1. α-cristobalite SiO2(101) with 4.9 Si-H per nm², etch step (*O)3SiH + HCl(g) → (*O)3SiCl + H2(g) (HCl replacing H), in-plane cell area of 1.63 nm²: RPBE//r2SCAN+rVV10 (remark: r2SCAN+rVV10 missed its lab check on barriers) E(TS) − E(adsorbed reactants) 1.85 eV, transition-state energy minus the sum of the isolated reactant energies 1.92 eV, reverse barrier height measured from the adsorbed product state 2.57 eV, overall activation energy (maximum energy rise from any state to any later state, desorption included) 1.92 eV
2. otherwise H-terminated 4H-SiC(0001) with bilayer steps, reaction C2H5* → H* + C2H4(g) (β-hydride elimination; the group's β H atom goes to the C atom that bore the alkyl) at two neighbouring atoms of a step's edge (C-C2H5 and C-H), surface supercell of 2.62 nm²: HSE06-D3(BJ)//r2SCAN+rVV10 (remark: not checked against measurements; a lower path may exist) barrier height 3.65 eV, activation energy of the reverse reaction starting from the adsorbed products 3.25 eV
3. bare W(110) surface, reaction [C2H3O2]* + MoO2Cl2 → Cl* + [C2H3O2]MoO2Cl* at a full inhibitor layer of acetic acid (bound by AcOH → C2H3O2* + ½ H2; 7.4 per nm²), supercell area of 1.48 nm²: rev-vdW-DF2//r2SCAN+rVV10 (remark: not checked against measurements; an unconfirmed saddle; the adsorbed precursor is ionized, so this holds only at about one per cell) ETS − EIS, with the adsorbed state as initial state (IS) 2.18 eV
4. clean Ge(001)-(2×1) surface, reaction SiH2Cl2(g) → SiHCl2* + H* (dissociative adsorption) at the two atoms of one dimer (bare Ge and bare Ge), surface supercell of 2.56 nm²: r2SCAN+rVV10 (remark: this method missed its lab check on barriers) surface reaction barrier from the adsorbed reactant, E_act 0.49 eV, ΔE‡ measured from the infinitely separated reactants 0.05 eV, reverse activation barrier Ea(rev) 1.73 eV, overall energy barrier (largest rise from any state to a later one) 0.49 eV
5. fluorinated ZnO(10-10) in the wurtzite structure, 11.9×10¹⁴ F/cm², ligand transfer F* + Al(CH3)3 → CH3* + AlF(CH3)2, which hands CH3 to a top Zn atom (originally bonded to 4 F and 1 O), cell area 1.34 nm²: r2SCAN+rVV10 (remark: this method missed its lab check on barriers; a higher saddle may lie on the way; a lower path may exist; the saddle may be that of another motion; the surface is metastable, as it has a lower form) forward activation barrier starting from the adsorbed reactant 0.11 eV, relative energy of the transition state, with the separated reactants as zero -1.18 eV, Ea,rev (from the adsorbed products) 0.96 eV, overall energy barrier, desorption included (largest energy rise from any state to any later state) 1.61 eV
6. β-phase Si3N4(0001) with surface group densities of 6.0 nm⁻² (NH2) and 6.0 nm⁻² (NH), reaction N-AlCl2* + NH3 → N-AlCl(NH2)* + HCl (co-reactant's ligand exchange; following N-H* + AlCl3 → N-AlCl2* + HCl; the grafted Al is bonded to one N and two NH2 of the surface), surface supercell of 1.50 nm²: r2SCAN+rVV10 (remark: this method missed its lab check on barriers) activation energy from an intermediate 0.81 eV, ΔE‡ measured from the infinitely separated reactants 0.33 eV, reverse reaction barrier measured from an intermediate 0.86 eV, overall activation energy, largest rise from any state to a later one, with desorption included 1.80 eV
7. hydroxylated α-Al2O3 substrate, (0001) face, bridging OH site density 15.3 nm⁻², reaction O-H* + O-Si(SiCl3)Cl2* → (O)2Si(SiCl3)Cl* + HCl (later ligand exchange; following O-H* + Si2Cl6 → O-Si(SiCl3)Cl2* + HCl; the grafted Si is bonded to one O and two OH of the surface; SiCl3 = trichlorosilyl), surface supercell of 1.37 nm²: HSE06-D3(BJ)//r2SCAN+rVV10 (remark: r2SCAN+rVV10 missed its lab check on barriers; a lower path may exist; other bonds change too; the products lie above the transition state; the saddle covers only part of the step) barrier height 0.45 eV, overall activation energy, largest rise from any state to a later one, with desorption included 0.99 eV
8. bare Mo(110) surface, reaction MoCl5 → MoCl5* (between the inhibitors) at a full inhibitor layer of butanal (bound by butanal → C4H7O* + ½ H2; 5.9 per nm²), less one molecule per cell,, supercell area of 1.54 nm²: r2SCAN+rVV10 (remark: not checked against measurements; the adsorbed precursor is ionized, so this holds only at about one per cell; the inhibitors move aside, over an unknown barrier; the top may be a constrained point on the way into the layer) ETS − EIS, with the adsorbed state as initial state (IS) 0.45 eV
9. amorphous WO3 with 4.1 OH/nm² (model of the native oxide on W), reaction O-H* + Hf(NMe2)4 → O-Hf(NMe2)3* + HNMe2 (with further changes of bonds; Hf(NMe2)4 = tetrakis(dimethylamido)hafnium), supercell area of 1.46 nm²: rev-vdW-DF2//r2SCAN+rVV10 (remark: r2SCAN+rVV10 missed its lab check on barriers; from a constrained structure, not a true saddle; one patch of a glass that a learned potential made) ETS − EIS, with the adsorbed state as initial state (IS) 0.53 eV, transition-state level, with the zero of energy at the separated reactants -1.10 eV
10. Si(111) terminated with one F per outermost Si atom, etch step (*Si)3Si• + SF4(g) → (*Si)3SiF + SF3(g) (the dangling bond taking F from SF4), cell area 1.15 nm²: HSE06-D3(BJ)//r2SCAN+rVV10 with a CCSD(T) cluster correction (remark: this method missed its lab check on barriers; semilocal DFT tends to lower or remove radicals' barriers) forward activation barrier starting from the adsorbed reactant 0.40 eV, relative energy of the transition state, with the separated reactants as zero 0.12 eV, Ea,rev (from the adsorbed products) 1.86 eV, overall energy barrier, desorption included (largest energy rise from any state to any later state) 0.40 eV
11. amorphous TiO2 with 4.1 OH per 100 Å² of surface, reaction O-H* + Ru(EtCp)(dmpd) → O-Ru(EtCp)* + Hdmpd (Ru(EtCp)(dmpd) = (2,4-dimethylpentadienyl)(ethylcyclopentadienyl)ruthenium), supercell area of 1.46 nm²: HSE06-D3(BJ)//r2SCAN+rVV10 (remark: r2SCAN+rVV10 missed its lab check on barriers; a lower path may exist; one patch of a glass that a learned potential made) ETS − EIS, with the adsorbed state as initial state (IS) 0.95 eV, transition-state level, with the zero of energy at the separated reactants -0.75 eV
12. AlN(0001), with NH2 on three in four of the top Al atoms and NH3 on the rest, reaction NH2* + BuSH → SBu* + NH3 (BuSH = butanethiol), 1.00 nm² cell: optB88-vdW//r2SCAN+rVV10 (remark: r2SCAN+rVV10 missed its lab check on barriers; the polar slab has an unscreened field; the saddle may be that of another motion) ETS − EIS, with the adsorbed state as initial state (IS) 1.90 eV, transition-state level, with the zero of energy at the separated reactants 1.24 eV